orthorhombic K2PdAs2 (space group Cmcm, orthorhombic) was studied in HSE06, where its calculated Eg equals 1.6 eV.
tetragonal Mg30ZnNiO32 (space group P4/mmm, tetragonal) was studied in r2SCAN+U, where its formation energy per atom equals -2.9 eV per atom.
roterbärite (BiCuPdSe3) was studied in r2SCAN, where its formation energy per atom equals -0.4 eV per atom.
Within MPB, on r2SCAN with the gap of G0W0 from r2SCAN, rhombohedral Ba3Y4O9 (space group R32, rhombohedral) (gap: G0W0) is found to have a short-wavelength limit of anomalous group-velocity dispersion in a waveguide of 618 nm.
Within PBEsol, monoclinic GaSiO3 (space group P2_1, monoclinic) is found to have a shear modulus μ of 31 GPa and a modulus of elasticity in tension of 73 GPa.
L12 TiPt3 (space group Pm-3m, cubic) was studied in the Boltzmann equation for a metal (on r2SCAN's electron-phonon coupling, with PBEsol's spin-orbit correction), where its electronic mean free path ℓ at room temperature from r²SCAN, with any spin–orbit coupling correction included equals 28.0 nm, its ρph(300 K) from r2SCAN with any SOC correction equals 20.27 μΩ-cm, its ρ(300 K) for 8 nm × 8 nm wire (r2SCAN, SOC-corrected where applicable) equals 76.6 μΩ-cm, its electron Drude lifetime τD at room temperature from r2SCAN, with spin–orbit correction if any equals 51.9 fs, its r2SCAN electrical resistivity anisotropy ratio (max/min, including any SOC correction) equals 1.00 and its electrical resistivity due to phonon scattering at room temperature in the direction of highest conductivity (r²SCAN plus any spin-orbit coupling correction) equals 20.27 μΩ-cm.
Within PBEsol, AuTl8 (space group I4/mmm) is found to have an average volume per atom of 27 Å³/atom.
Within Meep, on r2SCAN+U with the gap of HSE06, monoclinic Cu5(SeO3)4Cl2 (space group P2_1/c, monoclinic) is found to have a polarization extinction ratio (PER) of the wire grid at 248 nm of 6.8 dB and a 248 nm transmittance as a wire-grid polarizer of 70 %.
Within r2SCAN+rVV10, hexagonal BaAu5 (space group P6/mmm, hexagonal) is found to have a shear modulus μ of 21 GPa and a modulus of elasticity in tension of 58 GPa.
Within spin-polarised G0W0 from r2SCAN (with PBEsol+U's spin-orbit coupling added), orthorhombic NaMnO2 (space group Pmmn, orthorhombic) (start: r²SCAN) is found to have a r2SCAN+G0W0 band gap with SOC of 3.15 eV, an exchange splitting of the conduction band edge from G0W0 on top of r2SCAN including spin-orbit coupling of 0.00 eV and a position of the lowest empty d state relative to the CBM from r²SCAN-based G₀W₀ with spin-orbit coupling of 0.00 eV.
Within r2SCAN, the (111) surface of pyrochlore Y2Ti2O7 (space group Fd-3m) (remark: may be polar) is found to have a specific surface energy of 1.4 J m-2.
tetragonal YPdAg2 (space group I4/mmm, tetragonal) (start: r²SCAN) was studied in G0W0 from r2SCAN, where its quasiparticle renormalization factor Z at EF from G₀W₀ on top of r²SCAN equals 0.74, its reduction in band dispersion at EF by G₀W₀ corrections to r²SCAN equals -3 % and its occupied bandwidth from G₀W₀ on top of r²SCAN equals 7.28 eV.
Within r2SCAN, rhombohedral Ca3UO6 (space group R-3, rhombohedral) is found to have a density of 4.95 g cm⁻³, a formation energy ΔEcp relative to the most competing phases of -44 meV per atom and a cohesive energy per atom of 6.30 eV per atom.
Within r2SCAN, MnFe2B4 (space group Immm) is found to have a formation energy per atom of -0.3 eV per atom.
rhombohedral Sr3Nb2O8 (space group R-3m, rhombohedral) was studied in r2SCAN, on the structure from r2SCANh, of the electrons alone, at long wavelengths, where its n_r2SCAN equals 1.851 and its r²SCAN-calculated refractive index anisotropy Δn equals 0.031.
Within r2SCAN+rVV10, hexagonal BaSb2O(BO3)2 (space group P6_3/m, hexagonal) is found to have an average volume per atom of 14 Å³/atom.